DFT results

Crystal, Symmetry, Case, Functional, Remark, Result
Ca2Zn3Ga4Si, C222, "Cd substituting for Ga (site 3 of 3), 1 in 12", DFT (PBEsol), -, substitution energy 0.5 eV
Ti₂NbSb, -, "(110)-oriented film, ≈10-Å-thick layer, indices in the ordered crystal's lattice basis", HSE06 hybrid DFT, -, work function 4.3 eV
rhombohedral Mo₆SnSe₈, R3̄, "neutral missing molybdenum atom, 30-atom supercell, elemental reference states", DFT (PBEsol), -, formation energy 2.3 eV
TiV7, R-3m, "neutral V-on-Ti antisite, 32-atom cell, Ti-rich", SOGGA, doubtful: it includes the strain energy of another functional's geometry, formation energy -0.2 eV
rhombohedral calcium zirconate(101̄1) surface, R3̄, thickness t = 9.2 Å, DFT-LDA, doubtful: it includes the strain energy of another functional's geometry, surface energy 1.4 J/m²
Pb2Sn2S3Te, P-1, "(100) surface, 13.8 Å film", HISS, "doubtful: the cells may differ in a second way, such as a distortion that only some of them made, so their differences needn't come from the stated change", theoretical smallest direct gap 1.643 eV
monoclinic aluminum niobate, -, "substitutional cadmium impurity at the niobium site, x_Cd = 16.7%", DFT (PBEsol), -, net spin moment of the cell 1 μB; largest spin moment on one atom 0.915 μB
orthorhombic BiNO₄, Aem2, -, r2SCAN+D3(BJ)-ATM, -, volume 13 Å³ per atom
Ag2HgGeS2Se2, Fmm2, "(110) surface, 11.5 Å film", HSE06 hybrid DFT, -, theoretical band gap 1.6 eV
monoclinic MoVPt₂Se₈, P2, "2D sheet, layer number N = 1", r2SCAN meta-GGA, doubtful: it includes the strain energy of another functional's geometry, formation energy -0.5 eV per atom
tetragonal CaAg₂SnS₄, I4̄2m, -, DFT (PBEsol), -, lowest optical phonon at the zone centre (negative if imaginary) 33.79 cm⁻¹
L12 AuCu₃, -, "substitutional tungsten impurity at the copper site, on 1 of 24 sublattice sites", DFT (PBEsol), -, density of states within about 0.4 eV of the Fermi level 0.405 states/eV per atom
rhombohedral MgBiO₃, R3, "substitutional lutetium impurity at the magnesium site (site 2 of 2), on 1 of 8 sublattice sites", HSE06 hybrid DFT, -, theoretical gap between filled and empty levels 0.000 eV
IrCu2In3, C2/m, -, HSE06 hybrid DFT, -, theoretical band gap 0.0 eV
tetragonal ScPt₂Ag, I4/mmm, "substitutional copper impurity at the silver site, on 1 of 8 sublattice sites", r2SCAN+SOC, -, density of states within about 0.4 eV of the Fermi level 0.329 states/eV per atom
Ti5Co6Ni, Immm, "(001) surface, 11.8 Å film", HSE06 hybrid DFT, -, work function 4.5 eV